At the r²SCAN on HSE06 geometries level, the Fe(i) defect in Ge-I (at the measured lattice, charge +1, spin 3/2, about C3v symmetry, nucleus: Ge with 4 Ge at 2.43 to 2.44 Å, 4.99 Å from the atom with the most spin) (remark: the isotropic part lacks core polarization) shows a ⁷³Ge isotropic HF parameter a of -2.33 MHz and an anisotropic ⁷³Ge hyperfine coupling constant b (A∥ = a + 2b) of -0.55 MHz.

At the rev-vdW-DF2 level, the band of the O-H stretch of weakly hydrogen-bonded OH bonded to Al and Si (one mode per cell) at the reacting site before the step Al-O-H* + HfCl4 → Al-O-HfCl3* + HCl (earlier: AlMe3 monomer binds at O-H and loses Me as CH4, then H2O replaces the grafted group's Me with OH, releasing CH4 (twice)) on (101)-oriented alpha-cristobalite SiO2 with 4.9 Q3 Si-OH surface sites per nm² (1.6 nm² cell) (remark: such values missed their lab check in r2SCAN+rVV10) shows a wave number (harmonic) of 3426 cm⁻¹.

According to RPBE, diffusion of the pair of substitutional Mg and a vacancy on Ni sites along the (110) twin boundary in MnP-type NiSi (remark: not checked against measurements; the defect's lowest form includes an antisite, and might come apart) has an energy of the defect at the boundary minus that of the same defect in bulk NiSi of -1.44 eV.

At the r²SCAN ΔSCF on HSE06 geometries level, an O atom (bonded to 3 In at 2.06 to 2.33 Å; 2.1 Å from the defect's centre; 2.5 Å into the amorphous InGaZn4O7 from the interface) at an O vacancy (charge +2; 1.4 Å into the amorphous InGaZn4O7 from the interface) in a stack of a-Al2O3/a-InGaZn4O7 stack (remark: atoms' shifts narrowly missed their lab check; one small model of the interface) shows an O 1s chemical shift from the average binding energy in the bulk-like region of the amorphous InGaZn4O7 in the absence of the defect of 0.24 eV.

At the optB88-vdW//rev-vdW-DF2 level, the reaction AlH3(N(CH3)3)* → AlH2(N(CH3)3)* + H* on Al-terminated Al3Ta(110) precovered with 3.6 N(CH3)2 per nm² (1.4 nm² cell) (remark: the same calculation in rev-vdW-DF2 missed its lab check on clean surfaces' barriers; an adsorbed state may be short-lived; the layer rearranges into a higher form than its reference, and a lower one may exist; only an estimate, as no saddle converged) shows an activation energy (Ea) relative to the adsorbed reactant state of 0.03 eV.

At the r²SCAN+rVV10 level, one Ne atom on free-standing monolayer 1H-MoS2 with a vacancy of one Mo and three of its S neighbours (cut from the upper face) (in its physisorption well on the upper side) (remark: the defect has reconstructed, with an atom moved to another site) shows a total magnetic moment μ_tot (spin contribution) of 0.00 Bohr magnetons.

At the DFT (PBEsol) level, perovskite SrZrO3 with 2 Ga for Zr and 1 O vacancy in 8 formula units (lowest arrangement found, stress-free, space group Amm2, pseudocubic axes a ≤ b ≤ c) (remark: not checked against measurements; the cell is polar, so this may be a frozen ferroelectric's response; its symmetry isn't settled; includes local shifts around the defects) shows an ionic polarization calculated from formal charges of 1.2 μC/cm².

At the r²SCAN+rVV10 level, polar Pca2₁ Hf0.5Zr0.5O2 with cation-site fractions of 9.38% Sc and 9.38% V (stress-free, one quasi-random Hf13Zr13Sc3V3O64 cell) shows a density of 7.502 g/cc and an effective phonon frequency of the polar modes of 263 cm⁻¹.

At the HSE06 hybrid DFT level, the Bi(Se) defect in ordered GeSe0.75S0.25 (P-1) (an ordered alloy, on the 2i site with 3 Ge neighbours at a mean 2.57 Å) shows a shortest Bi–Ge separation, defect charge +1 of 2.78 Å, a Bi displacement from the ideal lattice site, charge state +1 of 0.28 Å, a shortest Bi–Ge separation, defect charge 0 of 2.76 Å, a Bi displacement from the ideal lattice site, charge state 0 of 0.10 Å, a shortest Bi–Ge separation, defect charge -1 of 2.76 Å and a Bi displacement from the ideal lattice site, charge state -1 of 0.16 Å.

At the rev-vdW-DF2 level, the surface reaction Al(CH3)3Cl(ads) + TiCl3(ads) → Al(CH3)2Cl(ads) + Ti(CH3)Cl3(ads) on Al-terminated Al3Ti(110) (remark: this method missed its lab check; the path's real top is probably higher; only an estimate, as no saddle converged; the top lies below the separated reactants or products) shows a transition-state energy relative to the separately adsorbed reactants of -0.03 eV.

According to r²SCAN ΔSCF, Sc on Hf's site next to interstitial Cu in monoclinic HfO2 (P21/c) (charge -2, atom: O with 1 Cu at 2.00 Å, 2 Hf at 2.11 to 2.12 Å, 1 Sc at 2.12 Å and 1 O at 2.55 Å, 2.0 Å from the defect) (remark: such values missed their lab check) has an O 1s binding energy shift with respect to the corresponding site in the pristine bulk of -0.82 eV, a ΔEB(O 1s) relative to the perfect-crystal O site average of -1.07 eV, an initial-state contribution to the O 1s core-level shift relative to the same site in the perfect crystal of -0.38 eV and a core-hole screening component of the oxygen 1s XPS chemical shift vs. the same crystallographic site in the defect-free crystal of -0.44 eV.

According to r²SCAN+rVV10, a single W adatom on W(110) with a 3:1 W:Au mixed surface layer (remark: the added element's arrangement is assumed) has an adatom–surface-atom exchange energy of -2.146 eV.